DFT results

Task: estimate the rev-vdW-DF2 result for a neutral Ge-site vacancy (VGe) (next to 10 Ni) in trigonal CoNi6Ge4 (cobalt nickel germanide) (space group P3m1) (simulation box of 33 atoms).
Answer: DOS within ~0.4 eV of EF 0.726 states/eV per atom

Task: estimate the r2SCAN meta-GGA result for Zr substituting for W (ZrW) in MnP-type tungsten phosphide (on 1 of 16 sublattice sites).
Answer: DOS within ~0.4 eV of EF 0.442 states/eV per atom

Task: estimate the TM result for Mo substituting for Hf (MoHf) in tetragonal HfRhNiZn intermetallic (space group I-4m2) (on 1 of 8 sublattice sites).
Answer: DOS within ~0.4 eV of EF 0.440 states/eV per atom

Task: estimate the DFT-LDA result for trigonal Pd4SeS7 (space group P3m1).
Answer: DOS within ~0.4 eV of EF 0.350 states/eV per atom

Task: estimate the HSE06 hybrid DFT result for a neutral Cr antisite on the In site (CrIn) (6-fold site) in orthorhombic CrIn2Se4 (chromium indium selenide) (space group Imma) (simulation box of 28 atoms).
Answer: DOS within ~0.4 eV of EF 0.160 states/eV per atom, degree of spin polarisation around EF 62.08 %, total spin magnetic moment of the cell 18.68 Bohr magnetons and maximum site-projected spin moment 3.606 Bohr magnetons

Task: estimate the DFT (PBEsol) result for La substituting for Y (LaY) in monoclinic Ru2YCP (space group C2/c) (on 1 of 6 sublattice sites).
Answer: DOS within ~0.4 eV of EF 0.364 states/eV per atom

Task: estimate the HSE06 hybrid DFT result for tetragonal MnCo2Al3 intermetallic (space group P4/mmm).
Answer: DOS within ~0.4 eV of EF 0.224 states/eV per atom, degree of spin polarisation around EF -16.00 % and maximum site-projected spin moment 3.222 Bohr magnetons

Task: estimate the v2-sregTM result for tetragonal Sc2Te (scandium telluride) (space group P4/nmm).
Answer: DOS within ~0.4 eV of EF 0.884 states/eV per atom

Task: estimate the r2SCAN meta-GGA result for trigonal BaRuPtO6 (barium ruthenium platinum oxide) (space group P312).
Answer: DOS within ~0.4 eV of EF 0.309 states/eV per atom, degree of spin polarisation around EF 81.51 % and maximum site-projected spin moment 1.307 Bohr magnetons

Q: What does HSE06 hybrid DFT give for a neutral Sc-site vacancy (VSc) in rhombohedral ScYAsSe (space group R3m) (simulation box of 28 atoms)?
A: The DOS within ~0.4 eV of EF is 0.373 states/eV per atom.

Task: estimate the DFT (PBEsol) result for a neutral O-site vacancy (VO) in monoclinic Fe3H4O2F8 (space group C2/m) (simulation box of 34 atoms) (remark: not the ground state).
Answer: DOS within ~0.4 eV of EF 0.406 states/eV per atom, degree of spin polarisation around EF -96.48 %, total spin magnetic moment of the cell 28 Bohr magnetons and maximum site-projected spin moment 3.941 Bohr magnetons

Q: What does HSE06 hybrid DFT give for tetragonal Mg4RhAg3 intermetallic (space group P4/mmm)?
A: The DOS within ~0.4 eV of EF is 0.253 states/eV per atom.